First-principles data

formula	system	method	remark	mean ICOHP per Cl-Si bond, added Cl with 1 Si neighbors [eV]	⟨ICOBI⟩(Cl–Si), added Cl, CN_Si = 1
H-terminated Si(111) (one H per top Si atom) with 3.5 HCl per nm² adsorbed	simulation cell with a 1.15 nm² cross-section parallel to the surface	r2SCAN+rVV10	a rebuilt layer, which a real surface needn't reach; from a provisional projection	-7.15	0.88